DFT results

Crystal	Space group	System	Theory	Remark	Result
Cr2TeO6	P42/mnm	(001) surface, 13.7 Å film	HSE03	-	electron affinity 5.78 eV
ZnSnAsSb	I2$_{1}$2$_{1}$2$_{1}$	point defect In$_\text{Sn}$, 1 in every 8 substituted	DFT-HSE06	-	substitution energy 0.14 eV
scandium bismuth ruthenium oxide (ScBiRu$_{2}$O$_{6}$)	R3	point defect Hf$_\text{Sc}$, 1 in every 4 substituted	DFT-HSE06	doubtful: the average over energy may be far from the value at the Fermi level itself, and can even change the other way	density of states within about 0.4 eV of the Fermi level 0.320 states/eV per atom
titanium carbide (Ti$_{2}$C)	P$\bar{3}$m1	point defect V$_\text{C}^{×}$, supercell of 27 atoms, under titanium-rich conditions	DFT (LDA)	doubtful: it includes the strain energy of another functional's geometry	formation energy 0.88 eV
Cs$_{4}$Au$_{2}$Cu$_{2}$TeSe$_{2}$S	P1	-	DFT-PBEsol	doubtful: it relaxed to a cell whose proportions differ from the given one's by over 8%	volume 37.5 Å³/atom
orthorhombic ZnSiN$_{2}$	Pna2$_{1}$	point defect Br$_\text{N}$ (site 1 of 2), Br doping level: 12.5%	DFT (LDA)	doubtful: the cells may differ in a second way, such as a distortion that only some of them made, so their differences needn't come from the stated change	calculated widest gap near the Fermi level 1.468 eV; calculated gap between filled and empty levels 1.008 eV
Cd4SnS4Se	R3m	(11-20) surface, 7.8 Å film	DFT-PBEsol	-	surface energy 0.52 J/m2
C49 HfSi$_{2}$	Cmcm	point defect Pb$_\text{Si}$ (next to 4 Hf and 4 Si), Pb doping level: 5%	DFT-HSE06	-	density of states within about 0.4 eV of the Fermi level 0.226 states/eV per atom
Ag$_{2}$Te$_{3}$Mo$_{3}$O$_{16}$	C2	point defect V$_\text{O}^{×}$ (site 6 of 8), 24-atom host supercell, chemical potentials taken from the elemental phases	LAK	doubtful: it includes the strain energy of another functional's geometry	formation energy 2.86 eV
Mo$_{2}$GaC MAX phase	P6$_{3}$/mmc	point defect Mn$_\text{Mo}$, 1 in every 16 substituted	r2SCAN+rVV10	-	density of states within about 0.4 eV of the Fermi level 0.530 states/eV per atom; spin polarisation near the Fermi level -3.65 %; net spin moment of the cell 3.18 μB; largest spin moment on one atom 3.143 μB
Cu$_{2}$SiTe$_{3}$	Cc	(010) slab, 18.7 Å thick	mBEEF	doubtful: it includes the strain energy of another functional's geometry	surface energy 0.42 J/m2
CuRh2O4	Fd-3m	F substituting for O, 1 in 16	DFT-PBEsol	doubtful: the cells may be in different spin or electronic states, so their differences needn't come from the stated change	density of states within about 0.4 eV of the Fermi level 0.809 states/eV per atom
niobium ruthenium silicide (Nb$_{2}$RuSi$_{2}$)	C2/m	point defect V$_\text{Ru}^{×}$, 30-site supercell	DFT-r2SCAN	-	calculated gap between filled and empty levels 0.000 eV
intermetallic CaAuZn$_{2}$	P2$_{1}$/m	-	DFT-PBEsol	-	volume 19.0 Å³/atom
FeCoSi	Pnma	Ga substituting for Si, 12.5% Ga	DFT-PBEsol	-	lattice constant a 4.813 Å; lattice constant b 3.757 Å; lattice constant c 7.065 Å; mean distance from the doped site to its 10 nearest neighbours 2.456 Å; change in volume per atom 1.630 %
SbSe$_{2}$	C2/m	2D sheet, 1 layer thick	PET-OMat-S+D3(BJ) (machine-learned potential)	-	cleavage energy 0.48 J/m2
strontium vanadium nitride (Sr$_{2}$VN$_{3}$)	C2/c	point defect Ta$_\text{V}$, 1 in every 4 substituted	r2SCAN+D3(BJ)-ATM	doubtful: it includes the strain energy of another functional's geometry	substitution energy 0.16 eV
InGa$_{5}$N$_{3}$As$_{3}$	P3m1	point defect C$_\text{N}$ (site 1 of 3), 1 in every 12 substituted	DFT-PBEsol	doubtful	net spin moment of the cell 0.302 μB; largest spin moment on one atom 0.025 μB
Rb2NiSb2	Cmcm	(100) surface, 14.7 Å film	vdW-DF3-opt1	-	ionization potential 2.88 eV
CdI2-type VBr2	P-3m1	sheet, 1 layer	DFT (LDA)	not the ground state	ionization potential 4.62 eV
sodium barium nitride (Na$_{16}$Ba$_{6}$N)	Im$\bar{3}$m	-	vdW-DF-cx	-	density of states within about 0.4 eV of the Fermi level 0.760 states/eV per atom
intermetallic Mg$_{2}$AuGa$_{2}$	C2/m	point defect Hg$_\text{Au}$, 1 in every 6 substituted	DFT-r2SCAN	-	density of states within about 0.4 eV of the Fermi level 0.283 states/eV per atom
intermetallic SrPtIn	-	(001) slab, slab thickness of about 14 Å, indexed in the ordered cell, Pt atoms nearest the surface replaced with Ni	DFT-HSE06	-	work function 3.32 eV
tantalum molybdenum chromium nitride (Ta$_{2}$MoCrN$_{4}$)	P$\bar{6}$m2	(11$\bar{2}$0) slab, 4.2 Å thick	DFT-r2SCAN	-	density of states within about 0.2 eV of the Fermi level 0.553 states/eV per atom